Simulation summary

## the gas-phase protolysis SiHCl3 + (CH3)3CNH2 → SiHCl2NHC(CH3)3 + HCl
PBE0-D3(BJ)//ωB97X-D3(BJ) results
remark: the same calculation in ωB97M-V missed its lab check on activation energies
activation enthalpy at 298 K (from separated reactants, singlet path): 19.8 kJ/mol